Computed values

Compound	Space group	Case	Method	Remark	Result
the reaction SiH4* → SiH3* + H* on Si-terminated hexagonal MoSi2(10-11)	-	-	RPBE//rev-vdW-DF2	the saddle is mainly another motion than the bond's breaking	apparent activation energy relative to the gas-phase reactant 0.50 eV
monoclinic IGZO (InGaZnO$_4$)	P2/m, monoclinic	N-W pair (N$_\text{O}$–W$_\text{In}$), Ga and Zn ordered in rows, charge +2, on the In site with 6 O at 2.17 to 2.23 Å and the O site with 1 Ga at 1.94 Å and 3 In at 2.21 to 2.23 Å, atom: O with 1 W at 1.96 Å, 1 Zn at 2.09 Å and 2 In at 2.27 to 2.31 Å, 2.0 Å from the defect	HSE06 ΔSCF on r2SCAN geometries	such values missed their lab check	O 1s BE shift referenced to the same crystallographic site in the pristine host 1.27 eV; O 1s BE shift referenced to the mean over O sites in the pristine host 1.03 eV
electron attachment to an isolated GeCl$_3$(NSi$_2$H$_6$) molecule with dissociation into neutral GeCl$_3$ and the NSi$_2$H$_6$⁻ anion	-	-	PBE0-D3(BJ)//ωB97X-D3(BJ)	not checked against measurements	thermodynamic energy threshold E$_{thr}$ at 0 K 0.82 eV
bare Ru(0001)	-	inhibitor layer of ethanol (bound by EtOH → C2H5O* + ½ H2), 1.57 nm² cell, 0.6 molecules per nm²	r2SCAN+rVV10	-	fraction of surface area covered by the molecules' vdW spheres 0.12; diameter of the largest gap in the layer 10.4 angstrom; average elevation of the molecules' outermost atoms above the surface 4.5 angstrom
cubic AlPt	P2$_1$3, cubic	free-standing (100) slab, 1.71 nm thick,, 14 atomic layers, both faces Al/Pt-terminated and cut 0.92 Å above the next Al/Pt layer, 300 K, current along the more conductive in-plane <100> axis	PBEsol + non-self-consistent spin-orbit coupling on rescaled r2SCAN geometries	not checked against measurements	conductance per unit width in the ballistic limit (Fermi energy shifted by -0.2 eV) 5.14 G₀/nm; conductance per unit width in the ballistic limit (Fermi energy shifted by -0.1 eV) 4.30 G₀/nm; conductance per unit width in the ballistic limit (Fermi energy shifted by +0.1 eV) 5.16 G₀/nm; conductance per unit width in the ballistic limit (Fermi energy shifted by +0.2 eV) 5.67 G₀/nm
wurtzite Al$_{0.75}$Sc$_{0.25}$N alloyed with B at 8.33% of the cation sites	-	(0001) film at +3% biaxial strain, one quasi-random Al32Sc12B4N48 cell	DFT (LDA)	the same calculation in r2SCAN+rVV10 missed its lab check	ordinary component of the high-frequency dielectric tensor, E ⊥ c 5.36; ion-clamped dielectric constant parallel to c 5.62
a-SiO$_2$ with an OH site density of 4.1 sites/nm²	-	reaction OH* + HCOOH → O2CH* + H2O, 1.45 nm² cell	rev-vdW-DF2//r2SCAN+rVV10	not checked against measurements; one patch of a glass that a learned potential made; other bonds change too; the slab has a lower form	ΔE, separated reactants → adsorbed products -0.40 eV; E(separated products) − E(separated reactants) 0.12 eV; product desorption energy 0.52 eV
AlN in the sodium chloride structure with Zn occupying 12.5% of the cation positions and 4.17% of the N positions left vacant to balance the charge	-	stress-free, one quasi-random Al42Zn6N46 cell	DFT (r2SCAN)	not checked against measurements	lattice parameter a 4.082 angstrom
tetragonal Zn$_{12}$Lu	I4/mmm, tetragonal	-	DFT (r2SCAN)	-	lattice parameter a 8.698 angstrom; c 5.113 angstrom
Cr interstitial impurity inside a free-standing trigonal-prismatic (2H) WSe$_2$ monolayer	-	-	hybrid DFT (HSE06)	the same atoms are lower as another defect; a hybrid suits the metal reservoir poorly; not checked against measurements	E^f[D^0] with bcc Cr as the Cr reservoir 4.49 eV
amorphous In-Ga-Zn-O (In:Ga:Zn = 3:2:1)	-	O atom (bonded to 2 In, 1 Ga and 1 Zn; 2.53 Å from the defect) at an O vacancy holding one H (charge -1; as H on metal; the missing O was bonded to 2 In and 2 Ga; nearest metals In at 2.0 Å, In at 2.3 Å, Ga at 2.3 Å, Ga at 2.3 Å and In at 2.9 Å)	HSE06 on r2SCAN geometries	such values missed their lab check; a learned potential made the glass; it may ionize in a larger cell; metals trap two of the electrons, and in HSE06 such forms are almost never as stable as charge +1	¹⁷O QCC (C_Q) 2.43 MHz
zinc-blende gallium(III) arsenide	F$\bar{4}$3m, cubic	Ga-vacancy-assisted migration of Ga-site Y, path: the lowest for long-range travel, charge -3	hybrid DFT (HSE06)	the same calculation in r2SCAN missed its lab check	lowest eigenvalue of the saddle-point elastic dipole tensor relative to the orientation-averaged ground state (positive for lattice expansion) -5.8 eV; middle principal value of the elastic dipole difference between the transition state and the orientational average of the ground state, positive for expansion 3.2 eV; ΔP$_{max}$, largest principal elastic dipole of the transition state after subtracting the orientation-averaged ground-state dipole (positive for dilatation of the crystal) 4.8 eV
initially bare wurtzite ZnO(10$\bar{1}$0) with 3.0 O/nm² each replaced by 2 Br	-	reaction O(surface) + Br2(g) → 2 Br(surface) + 1/2 O2(g), 1.34 nm² cell	r2SCAN+rVV10	not checked against measurements; a rebuilt layer, which a real surface needn't reach	average ΔE of reaction over the coverage range from zero to the present coverage -1.36 eV
TiBr$_4$ on θ = 0.25 ML O (fcc hollows, 2×2) on Ir(111)	-	coverage 0.98 per nm², intact	rev-vdW-DF2	not checked against measurements; at best metastable, as a reacted form is lower in r2SCAN+rVV10; a bond of the surface opens	E$_{slab}$+ads − E$_{slab}$ − E$_{ads}$,free -2.67 eV
P4mm KNbO$_3$(001) ferroelectric capacitor with SrO-terminated SrMoO$_3$(001) top and bottom electrodes in short circuit	-	17 cation planes thick, ending in NbO2, cubic perovskite SrMoO3 strained to fit the film, abrupt single-domain model, planes counted from the interface that the polarization points away from	r2SCAN+rVV10	not checked against measurements	out-of-plane polar cation–anion displacement in cation layer 13 -0.08 angstrom; out-of-plane polar cation–anion displacement in cation layer 14 -0.07 angstrom; out-of-plane polar cation–anion displacement in cation layer 15 -0.13 angstrom; out-of-plane polar cation–anion displacement in cation layer 16 -0.12 angstrom; out-of-plane polar cation–anion displacement in cation layer 17 -0.19 angstrom
H absorbed interstitially just beneath the NiSi(010) surface with Ni/Si termination	-	axes b < a < c, 1.7 H atoms/nm², most stable site up to 2.15 Å deep	RPBE on rescaled rev-vdW-DF2 geometries	the same calculation in rev-vdW-DF2 missed its lab check on pure metals	reaction energy ΔE for 1/2 H$_2$(g) → absorbed H (ΔE < 0 exothermic) 0.89 eV; energy relative to the H adatom 1.22 eV
clean ($\bar{1}$11) face of HfO$_2$ in the monoclinic phase	-	surface Hf atom (bonded to 6 O, and to O of the adsorbate; 1.3 Å below the adsorbate-free surface's top heavy atom) beside intact adsorbed EtOH, coverage 0.76 per nm²	r2SCAN+rVV10	-	shortest Hf–O bond length 2.09 angstrom; longest Hf–O bond length 2.20 angstrom; d(Hf–O_ads) 2.21 angstrom
N in place of one Sc atom 2.6 Å below the Al/Sc-terminated Al3Sc(111) surface	-	N relaxes off the site	rev-vdW-DF2	this method missed its lab check on pure metals	formation energy of substitutional N at the Sc site relative to NH$_3$(g) − 3/2 H$_2$(g) and Sc(s) 2.01 eV; energy change on moving the impurity to this site from an equivalent site 4.9 Å below the surface -0.22 eV
wurtzite AlN	P63mc	interstitial H, net spin 1 μB at charge 0 and 0 μB at charge -1	hybrid DFT (HSE06)	one charge is never the lowest (negative U); such values missed their lab check	reorganisation energy λ for q = 0, starting at the q = -1 equilibrium geometry 1.19 eV; Huang-Rhys parameter for charge state 0, from the relaxed geometry of charge state -1 18; energy of the effective phonon mode at charge 0, 1D configuration coordinate for the 0/-1 transition 61 meV; reorganisation energy λ for q = -1, starting at the q = 0 equilibrium geometry 1.42 eV; Huang-Rhys parameter for charge state -1, from the relaxed geometry of charge state 0 19; energy of the effective phonon mode at charge -1, 1D configuration coordinate for the 0/-1 transition 70 meV
InP (F-43m) at a substitutional C doping level of 7.3×10²⁰ cm⁻³ (P-site dopant fraction x = 3.7%)	-	periodic array of neutral dopants, at the undoped r2SCAN+rVV10 lattice, no spin-orbit coupling	HSE06 on r2SCAN geometries	not checked against measurements	rigid-band E$_V$ − E$_F$ of the undoped host at the same hole density 0.204 eV; D(E$_F$) for rigid bands of the pure host at matched hole density 5.5e+21 per eV per cm³
F⁻-assisted hydrolysis of the Si–N bond in the silicon nitride cluster model Si(NHSiH$_3$)$_3$-NH$_2$ in aqueous solution	-	3 further explicit waters, etchant at 1 mol/L, associative path	PBE0-D3(BJ)/SMD//B3LYP-D4	this method missed its lab check; in ωB97M-V/SMD it lies below a neighboring minimum, so is no barrier from that side	ΔG(isolated reactants → transition state 2) for cleavage of the Si–N bond at 25 °C 15.1 kJ/mol
product complex of the gas-phase reaction Si(OCH3)3(CH2CH2CH3) + Si(OH)(OSiH3)3 → Si(OCH3)2(CH2CH2CH3)(OSi(OSiH3)3) + CH3OH	-	singlet; second reactant: a molecular model of a lone silanol; surface modeled: silica	PW6B95-D3(BJ)//ωB97X-D3(BJ)	not checked against measurements	H(298 K) − ΣH(free reactants, 298 K) -71.7 kJ/mol
TiN(111), with a full layer of O in the places of the next N, and H on one O in three	-	reaction O-H* + HfI4 → O-HfI3* + HI, 0.93 nm² cell, gas at 10 Pa	transition-state theory on optB88-vdW//r2SCAN+rVV10	not checked against measurements	k$_B$ T² d ln k$_{des}$/dT for the gaseous product at 250 °C 0.35 eV; log10 of the desorption rate constant of the gaseous product in s⁻¹ at 250 °C 11.3
amorphous In-Ga-Zn-O (In:Ga:Zn = 5:1:3)	-	O atom (neighbours Zn at 1.99 Å (which has 4 O), Zn at 1.99 Å (4 O), Ga at 2.05 Å (5 O), In at 2.10 Å (5 O)), defect-free, quenched sample 3	r2SCAN ΔSCF	not checked against measurements; a learned potential made the glass	O 1s core-level shift (CLS) from the mean O binding energy in the pristine film -0.05 eV
Rh	Fm-3m	Bi on Rh's site	DFT (r2SCAN)	-	relaxation volume in a 216-site supercell 9.3 Å3; minimum interatomic distance between the defect atom and Rh 2.76 angstrom; Bader charge of the Bi defect atom 0.68 e
monoclinic zirconium dioxide	P2$_1$/c, monoclinic	interstitial N, charge -1, at a 3-fold site of O, C1 symmetry, local vibrational mode: the only one, mainly a stretch of O-N	PBEsol at r2SCAN's lattice	its lab check passed, but had no case like this; the structure may be metastable in r2SCAN	vibrational frequency in the harmonic approximation 902 cm⁻¹
Ti-site co-substituted CaTiO$_3$ perovskite (1 Y + 1 Nb, 8-f.u. cell)	-	lowest arrangement found, stress-free, space group P1, pseudocubic axes a ≤ b ≤ c	PBEsol on r2SCAN+rVV10 geometries	not checked against measurements	a-axis Born effective charge averaged over the O atoms -2.92 e; bb component of the Born effective charge tensor averaged over O sites -2.90 e; ⟨Z*$_{cc}$⟩ of O -2.80 e
Si(111), with one OH on each top Si atom	-	Cl atom (in ClMoO2; bonded to Mo) of the adsorbed product of the step O-H* + MoO2Cl2 → O-MoO2Cl* + HCl, coverage 0.87 per nm²	r2SCAN+rVV10	an idealized termination; the product may have lower forms	bonded Cl–Mo distance 2.25 angstrom; height above the topmost non-hydrogen atom of the adsorbate-free surface 3.2 angstrom
dissociative ionization of gas-phase HfHF by electron impact to give HfH⁺ + F + 2e⁻	-	-	r2SCAN-D4//ωB97X-D3(BJ)	not checked against measurements	thermodynamic energy threshold E$_{thr}$ at 0 K 13.69 eV
otherwise H-covered Si(001) with a (2×1) reconstruction	-	reaction Cl* + H* → HCl(g) (recombinative desorption) at the two atoms of one dimer (Si-Cl and C-H), 2.36 nm² cell	HSE06-D3(BJ)//r2SCAN+rVV10	not checked against measurements	net reaction energy to the desorbed, separated products 3.29 eV; E$_{rxn}$, adsorbed final state, no desorption 2.84 eV; E$_{des}$ of the gaseous product 0.44 eV
cubic elemental silver (Ag)	Fm$\bar{3}$m, cubic	-	DFT (r2SCAN)	-	DOS_bulk(E$_F$) 0.258 states/(eV atom)
cubic ruthenium aluminide (RuAl)	Pm$\bar{3}$m, cubic	in tension along [111], other stresses relaxed	RPBE	-	tensile Cauchy stress σ at a strain of 1% 2.83 GPa; tensile Cauchy stress σ at a strain of 2.5% 6.57 GPa; tensile Cauchy stress σ at a strain of 5% 11.7 GPa; tensile Cauchy stress σ at a strain of 7.5% 15.5 GPa; tensile Cauchy stress σ at a strain of 10% 18.1 GPa; tensile Cauchy stress σ at a strain of 12.5% 19.9 GPa